Calculated properties

1. Sr6N2BiP in Fm-3m: PBE formation energy from the elements -0.82 eV atom⁻¹
2. Sb2Hf2O7 in Fd-3m: SevenNet-0 (machine-learned potential) formation energy from the elements -2.38 eV atom⁻¹
3. ordered Zr0.75Ti0.25S2 in Amm2: PBE formation energy from the elements -1.25 eV atom⁻¹
4. RbNaMg2F6 in P4/mmm: PET-MAD-S 1.6 (machine-learned potential) formation energy from the elements -3.52 eV atom⁻¹